DFT results

Crystal & Method & Remark & Result \\
\hline
reaction Rh(cyclo[CH2CH2CHCHCH2CHCHCH])(Cp)* → Rh(Cp)* + cyclo[CH2CH2CHCHCH2CHCHCH]* on Rh(211) & r²SCAN+rVV10//rev-vdW-DF2 & the same calculation in rev-vdW-DF2 missed its lab check; the barrier may be far too high, as the path may not begin at the reactant's lowest pose; the slab's lower magnetic state isn't used & ETS − EIS, with the adsorbed reactant as initial state 0.94 eV \\
Zn–F bond cleavage in adsorbed ZnF on Mo(110), leaving Zn* and F* & optB88-vdW//rev-vdW-DF2 & the same calculation in rev-vdW-DF2 missed its lab check; the saddle is mainly another motion than the bond's breaking & ETS − EIS, with the adsorbed reactant as initial state 0.04 eV \\
CH2NH* dissociation to CHNH* + H* at the (110) surface of tungsten & optB88-vdW//rev-vdW-DF2 & the same calculation in rev-vdW-DF2 missed its lab check & ETS − EIS, with the adsorbed reactant as initial state 0.33 eV; transition-state level on the energy profile, with the gas-phase reactant as zero -2.35 eV \\
H atom transfer from adsorbed CH3NH2 to the Si-terminated (112) surface of tetragonal MoSi2, leaving CH2NH2* & r²SCAN+rVV10//rev-vdW-DF2 & the same calculation in rev-vdW-DF2 missed its lab check; the barrier may be too low, as DFT didn't follow the whole path & ETS − EIS, with the adsorbed reactant as initial state 1.91 eV; transition-state level on the energy profile, with the gas-phase reactant as zero 0.50 eV \\
CF2O* dissociation to CF2* + O* at the (111) surface of iridium & optB88-vdW//rev-vdW-DF2 & the same calculation in rev-vdW-DF2 missed its lab check & ETS − EIS, with the adsorbed reactant as initial state 0.77 eV; transition-state level on the energy profile, with the gas-phase reactant as zero 0.28 eV \\
reaction SiHOC(CH3)(CHC(CH3)(O))* → SiOC(CH3)(CHC(CH3)(O))* + H* on Ni/Si-terminated NiSi(010) (axes b < a < c) & r²SCAN+rVV10//rev-vdW-DF2 & the same calculation in rev-vdW-DF2 missed its lab check & ETS − EIS, with the adsorbed reactant as initial state 0.51 eV \\
surface reaction CH2CCH2(a) → CH2C(a) + CH2(a) over Ni-terminated Ni2Si(100) (δ phase, axes b < a < c) & rev-vdW-DF2 & this method missed its lab check & ETS − EIS, with the adsorbed reactant as initial state 1.00 eV; transition-state level on the energy profile, with the gas-phase reactant as zero -0.76 eV \\
SiCl2I* dissociation to SiClI* and Cl* on C54-phase TiSi2(131) with mixed Si/Ti termination (indexed with a < b < c) & rev-vdW-DF2 & this method missed its lab check; the saddle is mainly another motion than the bond's breaking; further bonds break past the saddle & ETS − EIS, with the adsorbed reactant as initial state 0.51 eV \\
Ti(NH3)Br3(a) → TiBr3(a) + NH3(a), TiN(100), N/Ti termination & optB88-vdW//rev-vdW-DF2 & the same calculation in rev-vdW-DF2 missed its lab check & ETS − EIS, with the adsorbed reactant as initial state 0.65 eV \\
CO2* dissociation to CO* + O* at the (10-15) surface of ruthenium & rev-vdW-DF2 & this method missed its lab check & ETS − EIS, with the adsorbed reactant as initial state 0.54 eV; transition-state level on the energy profile, with the gas-phase reactant as zero -0.65 eV \\
the reaction Ta(cyclo[CCHCHCHCH])* → Ta* + cyclo[CCHCHCHCH]* on N-terminated ε-TaN(10-11) & optB88-vdW//rev-vdW-DF2 & the same calculation in rev-vdW-DF2 missed its lab check; a much lower path may exist & ETS − EIS, with the adsorbed reactant as initial state 2.40 eV \\
reaction Mo(N(CH3)2)2(NH3)* → Mo(N(CH3)2)2* + NH3* on Mo/N-terminated β-Mo2N(001) & RPBE//rev-vdW-DF2 & - & ETS − EIS, with the adsorbed reactant as initial state 0.83 eV \\
elementary step CH3CHCH* → CH2CHCH* + H* at the Al/Ir-terminated (110) surface of IrAl & optB88-vdW//rev-vdW-DF2 & the same calculation in rev-vdW-DF2 missed its lab check & ETS − EIS, with the adsorbed reactant as initial state 0.99 eV \\
loss of one H atom from adsorbed CH3CHCHC to the surface, forming CH3CCHC* and H*, on Al-terminated CuAl2(001) (θ phase) & RPBE//rev-vdW-DF2 & - & ETS − EIS, with the adsorbed reactant as initial state 1.39 eV \\
CHCCHCHC(ads) → CHCCH(ads) + CHC(ads) on Cu(111) & optB88-vdW//rev-vdW-DF2 & the same calculation in rev-vdW-DF2 missed its lab check & ETS − EIS, with the adsorbed reactant as initial state 1.69 eV \\
reaction Hf(N(CH3)2)(NH2)* → Hf(N(CH3)2)(NH)* + H* on Hf/N-terminated HfN(100) & optB88-vdW//rev-vdW-DF2 & the same calculation in rev-vdW-DF2 missed its lab check; the program warned about an electronic state; the barrier may be too low, as DFT didn't follow the whole path & ETS − EIS, with the adsorbed reactant as initial state 0.85 eV \\
the reaction CH3F* → CH3* + F* on Si-terminated MnP-type RhSi(011) (axes b < a < c) & RPBE//rev-vdW-DF2 & a structure isn't fully relaxed & ETS − EIS, with the adsorbed reactant as initial state 0.58 eV; transition-state level on the energy profile, with the gas-phase reactant as zero 0.67 eV \\
cleavage of SiH2SiH2* into 2 SiH2* on Si-terminated WSi2(112) in its tetragonal phase & optB88-vdW//rev-vdW-DF2 & the same calculation in rev-vdW-DF2 missed its lab check & ETS − EIS, with the adsorbed reactant as initial state 0.93 eV \\
the reaction SiCl3* → SiCl2* + Cl* on Si-terminated TaSi2(10-12) & rev-vdW-DF2 & this method missed its lab check & ETS − EIS, with the adsorbed reactant as initial state 0.21 eV \\
the reaction CHCHC* → CCHC* + H* on Ni(111) & rev-vdW-DF2 & this method missed its lab check & ETS − EIS, with the adsorbed reactant as initial state 0.79 eV \\
elementary step Ru(cyclo[CH2CHCHCHCHCH])* → Ru* + cyclo[CH2CHCHCHCHCH]* over RuAl(100) with Al termination & optB88-vdW//rev-vdW-DF2 & the same calculation in rev-vdW-DF2 missed its lab check; DFT didn't follow the whole path & ETS − EIS, with the adsorbed reactant as initial state 2.06 eV \\
the reaction CNH2* → CNH* + H* on Si/Ti-terminated Ti5Si3(0001) & optB88-vdW//rev-vdW-DF2 & the same calculation in rev-vdW-DF2 missed its lab check; the program warned about an electronic state; the barrier may be too low, as DFT didn't follow the whole path & ETS − EIS, with the adsorbed reactant as initial state 0.88 eV \\
reaction PH3* → PH2* + H* on Ru/Si-terminated CsCl-type RuSi(110) & r²SCAN+rVV10//rev-vdW-DF2 & the same calculation in rev-vdW-DF2 missed its lab check; the saddle is mainly another motion than the bond's breaking & ETS − EIS, with the adsorbed reactant as initial state 0.25 eV; transition-state level on the energy profile, with the gas-phase reactant as zero -1.37 eV \\
elementary step C2H2_ad → 2 CH_ad on Al-terminated Al3Ti(110) & RPBE//rev-vdW-DF2 & - & ETS − EIS, with the adsorbed reactant as initial state 0.74 eV; transition-state level on the energy profile, with the gas-phase reactant as zero -0.75 eV \\